First-principles data

a mean-field microkinetic model on r2SCAN+rVV10//rev-vdW-DF2 (worse than guessing on published processes) run on thermal ALD of Ru on Ru(101̄5) using (ethylbenzene)(1,3-cyclohexadiene)Ru(0) followed by NH₃, doses: 10 Pa for 2 s then 100 Pa for 10 s, with 5 s purges, PhEt: ethylbenzene, chd: 1,3-cyclohexadiene (remark: this model missed its lab check; every site acts as a step edge in the model; the precursor already loosens a ligand as it lands; the model has no sink for the precursor's carbon, so any that stays limits growth; no growth of Ru, with solid C favoured; that may be false, as this functional puts deposition too far uphill; a gap in growth may be false, as a full layer can jam in the model) finished: net number of Ru atoms deposited per unit area per cycle at 400 °C = 0.00 atoms/nm²